Computed values

LAK predicts that SnPb2Si in P3m1 has a DOS within ~0.4 eV of E$_{F}$ of 0.208 states/eV per atom and an excess enthalpy over a mechanical mixture of P3m1 SnSi$_{3}$ and P3m1 SnPb$_{3}$ of 215.5 meV per atom.

PET-OMAD-S (machine-learned potential) gives the (10$\bar{1}$0) face of wurtzite AlN in P6$_{3}$mc, hexagonal (film thickness 5.4 Å) a surface energy σ of 2.12 J/m².

PBE gives CoNiGe$_{2}$ in Pmn2$_{1}$, orthorhombic a cell volume per atom of 13.5 Å³/atom.

PBEsol predicts that a V$_{\mathrm{N}}^{0}$ center (site 2 of 2) in Ti$_{5}$CN$_{4}$ in R$\bar{3}$m, rhombohedral (supercell of 40 atoms) has a DOS within ~0.4 eV of E$_{F}$ of 0.376 states/eV per atom.

PW91 predicts that Na6O2BrCl in Fm-3m has a cell volume per atom of 19.3 Å³/atom.

WC gives a neutral Se vacancy (site 4 of 4) in Cd3SSe2 in P3m1 (36-atom cell, from the pure elements) (remark: doubtful: it includes the strain energy of another functional's geometry) a defect formation energy of 2.67 eV.

AM05 predicts that the (11-20) surface of TaPbSe2 in P-6m2 (6.8 Å film) has a calculated energy band gap of 0.00 eV. Experimentally, bulk TaPbSe2 (P-6m2) has a band gap of 0 eV (a metal, no gap).

HSE06@PBE predicts that the (100) face of MgSiO$_{3}$ in C2/m, monoclinic (film thickness 18.9 Å) has a calculated lowest direct band-gap energy E$_{dir}$ of 6.427 eV. Experiment gives bulk MgSiO3 (enstatite, Pbca) a band gap of 8.8 eV (300 K, normal-incidence specular reflectance).

PBE gives an Al$_{\mathrm{Y}}^{0}$ center in YAlO$_{3}$ in Imma, orthorhombic (40-atom supercell, referenced to the pure elements) (remark: doubtful: it includes the strain energy of another functional's geometry) a defect formation energy of 3.38 eV.

RPBE gives HfTiSi4 in F222 a DOS within ~0.4 eV of E$_{F}$ of 0.346 states/eV per atom.

MACE-MPA-0 (machine-learned potential) predicts that the (010) face of PtPd$_{5}$Si$_{3}$ in Amm2, orthorhombic (film thickness 11.1 Å) has a surface energy σ of 1.42 J/m².

RPBE gives MgZnSe2 in R3m a cell volume per atom of 27.0 Å³/atom.

MACE-MPA-0 (machine-learned potential) predicts that a V$_{\mathrm{Ge}}^{0}$ center (site 2 of 7) in Ge$_{7}$Si$_{5}$ in P1, triclinic (24-atom host supercell, Si-rich regime) has a defect formation energy of 2.45 eV.

PET-MAD-S 1.6 (machine-learned potential) predicts that a V$_{\mathrm{Ir}}^{0}$ center in MgIrAl$_{2}$ in Fm$\bar{3}$m, cubic (32-atom supercell, referenced to the pure elements) has a defect formation energy of 1.39 eV.

r2SCAN gives Pt substituting for Cr in CrFeO3 in R-3 (1 in 8) a total spin moment per cell of 18 Bohr magnetons and a largest single-site spin moment (m$_{max}$) of 3.957 Bohr magnetons.

LDA predicts that Co6NiPtSi8 in R3 has a DOS within ~0.4 eV of E$_{F}$ of 0.358 states/eV per atom.